Computed values

triclinic Al₄Na₂O₇ (#2)
functional: PBEsol
crystal density: 3.30 g cm⁻³
ΔE vs. competing phases: 34 meV atom⁻¹

4H-germanium
functional: Boltzmann equation in r2SCAN
Wigner coherence term as a fraction of the total lattice thermal conductivity at room temperature (r2SCAN, Boltzmann transport): 0.44 %
anisotropy factor κ_lat(max)/κ_lat(min) at room temperature from the BTE with the r2SCAN meta-GGA: 1.19
r2SCAN BTE phonon thermal conductivity κph in the direction of poorest heat conduction at room temperature: 38.93 W m-1 K-1
r2SCAN BTE mode-averaged phonon linewidth normalized by frequency at room temperature: 0.43 %
directionally averaged lattice contribution to the thermal conductivity at room temperature (DFT, r2SCAN): 43.9 W m-1 K-1
expt.: Ge (cubic, Fd-3m): thermal conductivity = 0.59 W/(cm K)

Ba2Ge3O8 (P-3), (01-12) surface
functional: r²SCAN
specific surface energy: 0.67 J/m²

(0 1 0) orthorhombic Re₄Mo₃Al₄NaO₂₇ surface (#26)
functional: r²SCAN
E_vac − EF: 5.99 eV

K2CdGeSe2S2 (Fmm2)
functional: r2SCANh
ε∞: 4.54
min. optical phonon freq. (Γ point): 66 1/cm
highest zone-centre phonon wavenumber with the longitudinal-optical (LO) correction: 388 1/cm

chalcopyrite BeGeN₂, temperature: 300
functional: HSE06
HSE06 BTE lattice thermal conductivity κL in the best-conducting direction at room temperature: 91.68 W m-1 K-1
isotropic average of κl at room temperature in the absence of isotopic disorder (HSE06 Boltzmann transport calculation): 99.79 W m-1 K-1
fraction of the scattering of heat-carrying phonons arising from four-phonon (4ph) processes in an HSE06 Boltzmann transport calculation at room temperature: 1.2 %
κ-weighted median phonon MFP (HSE06, BTE, 300 K): 263.4 nm
phonon thermal conductivity along a at room temperature from the BTE with HSE06 force constants: 77.31 W m-1 K-1
κL along b at room temperature (BTE, HSE06): 77.31 W m-1 K-1

monoclinic Al₅Zr₂Si (#12)
functional: r²SCAN
elastic shear modulus: 97 GPa
Young's modulus E: 226 GPa

(314̄2) rhombohedral nitrogen oxide trifluoride surface (#160)
functional: r2SCAN+rVV10
specific surface energy: 0.06 J/m²